Computed values

Q: What does HISS give for interstitial-type O defect near the boundary of a SiO₂ layer on Si₃N₄ (3.0 Å from interface 1 in a-SiO₂, bonded to 2 Si for q = 0 and to 2 Si for q = -2) (remark: one site in one model; a metastable level in HSE06; not converged with the cell's size; its depth differs with its charge; the same calculation in HSE06 missed its lab check)?
A: The Fermi level above the amorphous Si₃N₄ VBM at which charge states -1 and -2 have equal formation energy is 2.30 eV.

Q: What does HSE give for a Si atom (bonded to 1 H at 1.49 Å and 3 Si at 2.29 to 2.34 Å; bonded to the added H; 0.9 Å into the Si from the interface) at interstitial H (charge -1; 1.0 Å into the Si from the interface) in a stack of Si(001)–Si₄O₅N₂ interface (remark: one small model of the interface; a bond of the stack has broken)?
A: The IAO-derived net atomic charge q(Si) in the ground state is 0.01 e.

Q: What does ωB97M-V/SMD//B3LYP-D4 give for the aqueous cleavage of the Si-F bond of Si(OSiH3)3-F (a cluster model of fluorinated SiO2) by OH⁻ (associative pathway, 3 additional explicit waters, etchant concentration 1 mol/L) (remark: this method missed its lab check; rough, as its top isn't a saddle)?
A: The log10 k (Eyring, per bond, k in s⁻¹, 25 °C, 1 M etchant) is 5.9 and the decimal logarithm of the second-order Eyring rate coefficient per bond in dm³ mol⁻¹ s⁻¹ at 25 °C and infinite dilution is 5.9.

Q: What does PBEsol + non-self-consistent spin-orbit coupling on rescaled r2SCAN geometries give for AlNb₃ in Pm3̄n (remark: not checked against measurements)?
A: The ballistic conductance per cross-sectional area of the bulk crystal for [12̄1] transport at 300 K is 0.942 ×10¹⁵ S/m².

Task: estimate the PBEsol ΔSCF on r2SCAN+rVV10 geometries result for a surface Hf atom (bonded to 4 O and 2 F, and to N of the adsorbate; 0.9 Å below the adsorbate-free surface's top heavy atom) beside intact adsorbed SiMe3(NMe2) on (001) facet of monoclinic-phase HfO₂, fluorinated to 7.6 bridging F per nm² (adsorbed at an areal density of 0.95/nm²) (remark: its lab check passed, but had no case like this; one of several forms of this termination; the surface is metastable, as it has a lower form; less sure for a transition metal in a compound).
Answer: Hf 4f7/2 core-level shift with respect to the substrate line 0.09 eV

Task: estimate the r2SCAN+rVV10 result for Nb single atom + V_S(top) in free-standing 1T-TiS₂ monolayer (at the site with the largest binding energy) (remark: the spin state depends on the k-mesh; a lower state that displaces an atom of the sheet isn't counted; a site away from the opening is lower).
Answer: local magnetic moment on the Nb atom from Hirshfeld partitioning 0.22 Bohr magnetons and total spin magnetic moment 3 Bohr magnetons

Task: estimate the r2SCAN+rVV10 result for a single Co adatom on Al(111) with Mn in a quarter of its top layer (remark: this method missed its lab check on metal adatoms; the adatom is metastable, as it's lower once it enters or rearranges the surface; the adatom is partly embedded, or the surface buckles under it; functionals disagree on its spin; the added element's arrangement is assumed).
Answer: adatom binding energy relative to the free atom (negative = bound) -3.405 eV

Q: What does HSE06 ΔSCF on r2SCAN+rVV10 geometries give for a Cl atom (in Cl2Zr; bonded to Zr) of the adsorbed product of the step O-H* + O-ZrCl3* → (O)2ZrCl2* + HCl (earlier: ZrCl4 binds at O-H and loses Cl as HCl) on a-InGaZnO₄ with OH coverage of 6.9 nm⁻² (adsorbed at an areal density of 0.86/nm²) (remark: not checked against measurements; one small patch, and a learned potential made the glass; the surface is metastable, as it has a lower form; the product may have lower forms)?
A: The Cl 2p3/2 binding energy shift relative to Cl bonded to Zr in gas-phase ZrCl₄ is -3.34 eV.

Q: What does HSE06 on r2SCAN geometries give for a Zn atom (bonded to 4 O at 1.86 to 2.04 Å) in amorphous In-Ga-Zn oxide (In:Ga:Zn = 4:1:1) (defect-free, quenched sample 6) (remark: such values missed their lab check; a learned potential made the glass)?
A: The ⁶⁷Zn NMR quadrupolar coupling parameter C_Q is -27.2 MHz.

Q: What does GGA-PBEsol give for a cluster of 4 nickel atoms on a silanized, (101)-oriented α-cristobalite SiO₂ substrate with 2.4 trimethylsilyloxy and 2.4 OH groups per square nanometre (most favorable adsorption geometry found, cluster unreacted with the surface) (remark: the same calculation in r2SCAN+rVV10 missed its lab check; may include a change of the surface itself; an atom lies within the surface; rests on an intact structure that is metastable against reacting with the surface; the flat form isn't level)?
A: The cluster binding energy per atom vs. separated adatoms on the surface (positive = bound) is 0.69 eV, the E_detach (one atom to an isolated adatom) is 1.26 eV, the energy per atom relative to the bulk metal is 2.37 eV, the binding energy per atom relative to free atoms (positive = bound) is 3.09 eV and the binding energy relative to separate adsorbed clusters of 2 and 2 atoms (positive if bound) is 3.34 eV.

Q: What does r2SCAN+rVV10 give for the band of the Mo-Cl stretch of Cl bonded to Mo (one mode per cell) at the reacting site before the step MoO2Cl* → MoO2* + Cl* (earlier: MoO2Cl2 dissociates at its bond to Cl) on clean (111) surface of rhodium (slab model with a cell area of 1.0 nm²)?
A: The mean length of the bonds involved in the stretch is 2.263 Å and the Cartesian interatomic force constant along the bond is 14.2 eV/Å².

Task: estimate the r2SCAN+rVV10 result for BF₃ on hydroxylated β-Ga₂O₃(010) with 5.8 μ1-OH and 5.8 bridging OH per nm² (coverage 0.73 × 10¹⁴ cm⁻², molecular state) (remark: a bond of the surface opens).
Answer: surface deformation energy 1.40 eV, deformation energy of the adsorbate 2.25 eV, interaction energy between the deformed adsorbate and the deformed surface -5.32 eV, adsorption energy contribution from nonlocal vdW correlation -0.29 eV, zero-point vibrational energy difference upon adsorption 0.03 eV and ω_max of the adsorbate (harmonic) 1086 1/cm

Q: What does HSE06 band edges on the r2SCAN+rVV10 line-up give for a shorted capacitor of polar (Pca21) ZrO2 (001) between Mo(110) electrodes (8 cation planes thick, bcc Mo strained to fit the film, abrupt single-domain model, polarization counted from cubic fluorite, with 1/2 O removed and 1/2 N added for each outermost cation at its top interface, polarized away from the top interface) (remark: this method missed its lab check)?
A: The Schottky barrier for electrons ΦBn (P away from the contact) is 1.70 eV, the conduction-band offset from the electrode Fermi level (P toward the interface) is 1.78 eV, the p-type Schottky barrier with polarisation pointing away from the interface is 3.84 eV and the p-type SBH (polarization into the interface) is 3.76 eV.

Task: estimate the r²SCAN result for an H atom (neighbours Ga at 1.60 Å (which has 4 O); nearest O at 2.78 and 2.80 Å) at an O vacancy holding one H (charge +1; as H on metal; the missing O was bonded to 1 In and 2 Ga; nearest metals Ga at 2.1 Å, In at 2.5 Å, Ga at 2.6 Å, Ga at 3.2 Å and Ga at 3.4 Å) in amorphous mixed oxide of indium, gallium and zinc in the atomic proportions 1:4:1 (remark: such values missed their lab check, which had only other elements; a learned potential made the glass).
Answer: quadrupolar coupling C_Q(²H) 0.068 MHz and η (EFG) 0.03

Q: What does PBEsol on HSE06 geometries give for a S substitutional on N neighboring a vacant Al site in AlN (charge 0, spin 1, about Cs symmetry, nucleus: Al with 4 N at 1.88 to 1.89 Å, 1.89 Å from the atom with the most spin, mean of 2 alike)?
A: The ²⁷Al quadrupolar coupling constant is 3.84 MHz and the N↑ − N↓ in the atom's Voronoi cell is 0.005 electrons.

Q: What does HSE06 on r2SCAN geometries give for an O atom (bonded to 2 Ga and 1 Zn; 3.24 Å from the defect) at an O vacancy (charge +2; the missing O was bonded to 2 Ga and 1 Zn; nearest metals Ga at 1.8 Å, Zn at 2.4 Å, Ga at 2.5 Å, Ga at 3.2 Å and Ga at 3.5 Å) in amorphous Ga-Zn oxide (Ga:Zn = 5:1) (remark: such values missed their lab check; a learned potential made the glass)?
A: The C_Q(¹⁷O) is 4.80 MHz.